First-principles data

HSE06 predicts that wz-GaN:Ca,Nb with 16.7% Ca and 8.33% Nb as percentages of all cation sites (no applied stress, one SQS realization with cell contents Ga₃₆Ca₈Nb₄N₄₈) (remark: this method missed its lab check) has a calculated bandgap (counting any defect levels) of 2.54 eV.
PBEsol gives wurtzite AlN with an In cation site fraction of 25% and every dopant column along c fully occupied (Al₃₆In₁₂N₄₈ periodic cell, no epitaxial constraint, relaxed lattice) (remark: the same calculation in HSE06 missed its lab check) a calculated bandgap (counting any defect levels) of 2.29 eV.
r2SCAN gives w-AlN:Sc with Sc at 25% of cation sites (no applied stress, one SQS realization with cell contents Al₃₆Sc₁₂N₄₈) (remark: the same calculation in HSE06 missed its lab check) a calculated bandgap (counting any defect levels) of 3.97 eV.
HSE06 on r2SCAN+rVV10 geometries predicts that t-phase HfO₂ (P42/nmc) with 6.25% Sr (cation-site basis) and 3.12% compensating O vacancies (O-site basis) (ε_xx = ε_yy = 0% referred to the polar phase's (001) plane, this phase's own lowest-energy orientation, one SQS realization, Hf₃₀Sr₂O₆₂) (remark: not checked against measurements; the tetragonal cell is distorted, and is tetragonal only on average) has a calculated bandgap (counting any defect levels) of 5.81 eV.
HSE06 predicts that Y- and Ta-codoped o-Hf₀.₅Zr₀.₅O₂ (Pca2₁), Y at 6.25% and Ta at 6.25% of the cation sublattice (no applied stress, one SQS realization with cell contents Hf₁₄Zr₁₄Y₂Ta₂O₆₄) (remark: not checked against measurements) has a calculated bandgap (counting any defect levels) of 5.36 eV.
HSE06 on r2SCAN+rVV10 geometries predicts that perovskite SrSnO3 ((001) film at +1% biaxial strain, space group Pnma) (remark: not checked against measurements) has a calculated bandgap of 3.49 eV.
HSE06 on r2SCAN+rVV10 geometries predicts that polar orthorhombic (Pca21) Hf0.5Zr0.5O2 with Al on 6.25% of the cation sites and compensating vacancies on 1.56% of the O sites ((111) film at +2% biaxial strain, one quasi-random Hf15Zr15Al2O63 cell, uniform polarization reversal through the tetragonal structure) (remark: the tetragonal structure is distorted) has a calculated bandgap (at the transition state) of 5.31 eV.
LDA gives monoclinic P21/c Hf₀.₂₅Zr₀.₇₅O₂ with 6.25% cation-site Ba doping and 3.12% of O sites vacant for charge compensation (no applied stress, one SQS realization with cell contents Zr₂₃Hf₇Ba₂O₆₂) (remark: not checked against measurements) a calculated bandgap (counting any defect levels) of 3.70 eV.
HSE06 on r2SCAN+rVV10 geometries predicts that wurtzite MgO with 3 Be for Mg in 16 formula units (lowest arrangement found, stress-free, space group Pm) (remark: not checked against measurements; the wurtzite cell's phonons weren't tested) has a calculated bandgap of 5.14 eV.
HSE06 on r2SCAN+rVV10 geometries gives La- and Ta-codoped o-HfO₂ (Pca2₁), La at 12.5% and Ta at 12.5% of the cation sublattice (cell relaxed to zero stress, single Hf₂₄La₄Ta₄O₆₄ SQS, all units switched together via the tetragonal structure) (remark: the polar phase is strongly distorted; the tetragonal structure is no minimum here, so the path may pass by others) a calculated bandgap (at the transition state) of 5.34 eV.
LDA predicts that polar orthorhombic (Pca21) ZrO2 with Y on 12.5% of the cation sites, Ti on 6.25% of the cation sites and compensating vacancies on 3.12% of the O sites (stress-free, one quasi-random Zr26Y4Ti2O62 cell) (remark: not checked against measurements; the polar phase is strongly distorted) has a calculated bandgap (counting any defect levels) of 3.02 eV.
HSE06 on r2SCAN+rVV10 geometries predicts that α-PbO2-type TiO2 with 2 Sc for Ti and 2 Sb for Ti in 8 formula units (lowest arrangement found, stress-free, space group C2/c) (remark: not checked against measurements; the α-PbO2-type cell is partly reconstructed; the α-PbO2-type cell's phonons weren't tested) has a calculated bandgap of 4.45 eV.
HSE06 on r2SCAN+rVV10 geometries predicts that tetragonal (P42/nmc) ZrO2 with La on 12.5% of the cation sites, Ge on 6.25% of the cation sites and compensating vacancies on 3.12% of the O sites (stress-free, one quasi-random Zr26La4Ge2O62 cell) (remark: not checked against measurements; the tetragonal cell is distorted, and is tetragonal only on average) has a calculated bandgap (counting any defect levels) of 5.37 eV.
HSE06 on r2SCAN+rVV10 geometries gives polar orthorhombic (Pca21) ZrO₂ with Mg on 3.12% of the cation sites and compensating vacancies on 1.56% of the O sites ((111) film with ε_xx = ε_yy = +1% in the film plane, one Zr₃₁MgO₆₃ SQS supercell, all polar units switched together via the tetragonal phase) a calculated bandgap (at the transition state) of 5.51 eV.
HSE06 predicts that wurtzite GaN with Sc on 45.8% of the cation sites (stress-free, one quasi-random Ga26Sc22N48 cell) (remark: this method missed its lab check) has a calculated bandgap (counting any defect levels) of 3.88 eV.
HSE06 on r2SCAN+rVV10 geometries gives polar orthorhombic (Pca21) Hf₀.₅Zr₀.₅O₂ with Gd on 6.25% of the cation sites and compensating vacancies on 1.56% of the O sites ((001) film, ε_xx = ε_yy = -2%, single SQS cell (Hf₁₅Zr₁₅Gd₂O₆₃), lowest unconstrained switching pathway found, 32 f.u. switched) (remark: 4f levels left out) a calculated bandgap (at the transition state) of 5.13 eV.
HSE06 on r2SCAN+rVV10 geometries gives boron-doped AlN, hexagonal BN-like polymorph with planarity enforced, 8.33% cation-site doping (no applied stress, one SQS realization with cell contents Al₄₄B₄N₄₈) (remark: this method missed its lab check) a calculated bandgap (counting any defect levels) of 4.40 eV.
DD-PBE0 on r2SCAN+rVV10 geometries gives TiO₂:Te (rutile, 3 Te_Ti in 8 f.u.) (one SQS realization, zero-stress geometry, s.g. C2) (remark: not checked against measurements) a calculated bandgap of 2.92 eV.
HSE06 on r2SCAN+rVV10 geometries gives monoclinic P21/c HfO₂ with 6.25% cation-site Nd doping and 1.56% of O sites vacant for charge compensation (ε_xx = ε_yy = +2% referred to the polar phase's (111) plane, this phase's own lowest-energy orientation, one SQS realization, Hf₃₀Nd₂O₆₃) (remark: not checked against measurements; 4f levels left out) a calculated bandgap (counting any defect levels) of 5.11 eV.
HSE06 on r2SCAN+rVV10 geometries gives the polar Pca2₁ phase of HfO₂ doped with N on 3.12% of anion sites and compensated by vacancies on 1.56% of O sites (unstressed, Hf₃₂O₆₁N₂ simulation cell, uniform polarization switching through a tetragonal intermediate structure) a calculated bandgap (at the transition state) of 5.05 eV.
LDA gives layered hexagonal (held flat) Al0.75Sc0.25N with Y on 16.7% of the cation sites (stress-free, one quasi-random Al28Sc12Y8N48 cell) (remark: the same calculation in HSE06 missed its lab check) a calculated bandgap (counting any defect levels) of 1.28 eV.
HSE06 on r2SCAN+rVV10 geometries gives perovskite-phase CaTiO₃ with 1 calcium substituted for titanium and 1 oxygen vacancy for every 8 formula units (most favorable arrangement found, P1 symmetry, no external stress) (remark: not checked against measurements) a calculated bandgap of 3.84 eV.
HSE06 on r2SCAN+rVV10 geometries gives Pca2_1 ZrO₂:(Gd,Ge) with 6.25% Gd and 3.12% Ge on the cation sublattice and 1.56% charge-compensating V_O on the O sublattice (unstressed, one Zr₂₉Gd₂GeO₆₃ SQS, uniform polarization inversion, SA-type oxygen displacement across the cation planes, Pbcm structure on the path) (remark: 4f levels left out) a calculated bandgap (at the transition state) of 4.99 eV.
HSE06 on r2SCAN+rVV10 geometries gives monoclinic (P21/c) ZrO2 with Ca on 3.12% of the cation sites and compensating vacancies on 1.56% of the O sites (clamped to the polar phase's (111) plane at +1% biaxial strain, in its own lowest orientation, one quasi-random Zr31CaO63 cell) (remark: not checked against measurements) a calculated bandgap (counting any defect levels) of 5.11 eV.